the study of a defect in DD-RSH-CAM (with r2SCAN's lattice and size correction) predicts that interstitial H in Ga3AlN4 (Pm) has a defect's donor level by DD-RSH-CAM, below the conduction-band bottom of 0.97 eV, a defect's acceptor level by DD-RSH-CAM, above the valence-band top of 3.30 eV, a defect's deepest level by DD-RSH-CAM, from the nearer band edge of 0.97 eV and a formation energy of interstitial H⁺ at the valence-band top, from H2 gas, by DD-RSH-CAM of -0.43 eV.

the study of a defect in DD-RSH-CAM (with r2SCAN's lattice and size correction) gives Ni replacing Cu (Ni_Cu) in Cu3RbS2 (P-3m1, no. 164) a defect's donor level by DD-RSH-CAM, below the conduction-band bottom of 2.27 eV and a defect's deepest level by DD-RSH-CAM, from the nearer band edge of 1.67 eV.

the study of a defect in DD-RSH-CAM (with r2SCAN+rVV10's lattice and size correction) gives an interstitial H atom (H_i) in AlInSi2Se4S2 (I4/mcm, no. 140) a defect's donor level by DD-RSH-CAM, below the conduction-band bottom of 1.29 eV, a defect's acceptor level by DD-RSH-CAM, above the valence-band top of 1.06 eV, a defect's deepest level by DD-RSH-CAM, from the nearer band edge of 1.06 eV and a formation energy of interstitial H⁺ at the valence-band top, from H2 gas, by DD-RSH-CAM of 1.07 eV.

a hydrogen-like model (on r2SCAN+rVV10's band mass) predicts that N vacancy in Zn2InGaAl2Sn2N8 (Pc) (remark: a hydrogen-like estimate) has a defect's donor level by DD-RSH-CAM, below the conduction-band bottom of 0.02 eV.